La4Ga3 (space group R-3, No. 148)
functional: r2SCAN
average Bader charge of La: 1.06 e
average Bader charge of Ga: -1.41 e

Fe2PdP (space group Cmcm)
functional: r2SCAN
net magnetization: 0.0 μB per atom

C8H14F3PS (space group P-1, No. 2)
functional: r²SCAN+rVV10 shifted to the HSE06 gap
index of refraction at 589 nm along a principal axis tilted 13° from b: 1.61
589 nm index of refraction with vibration direction nearly normal to (001): 1.68
refractive index at 589 nm for light polarized at 13° to a: 1.75

Sm3Si2O6Cl5 (space group C2/m)
functional: r2SCAN
remark: 4f levels left out
computed dE_g^dir/d ln V: -2.14 eV
modulus of hydrostatic compression: 50.0 GPa

RbTiIO6 (space group P312)
functional: r2SCAN
EFG tensor eigenvalue V_zz for O: 12.6 ×10²¹ V/m²
asymmetry parameter of the electric field gradient at O: 0.10
magnitude of the O quadrupole coupling constant: 7.81 MHz
highest-frequency O NQR line: 2.34 MHz

Pb2HgF6 (space group Immm, No. 71)
functional: r2SCAN
E_hull: 0.0 meV per atom
E_coh per atom: 3.51 eV/atom
mass density: 8.30 g/cm^3
SOC-corrected formation energy: -2.152 eV/atom

Pt2ZnGa (space group P4/mmm, No. 123)
functional: r2SCAN
ΔE_f: -0.6 eV/atom

VWCr (space group I4mm, No. 107)
functional: r2SCAN
EFG tensor eigenvalue V_zz for V: 0.10 ×10²¹ V/m²
asymmetry parameter of the electric field gradient at V: 0.00
magnitude of the V quadrupole coupling constant: 0.126 MHz
highest-frequency V NQR line: 0.027 MHz
EFG tensor eigenvalue V_zz for W: 1.20 ×10²¹ V/m²
asymmetry parameter of the electric field gradient at W: 0.00